Calculated properties

ordered In₀.₇₅Ga₀.₂₅Se (space group I422), under 0.5 GPa
functional: HSEsol
calculated energy gap: 0.41 eV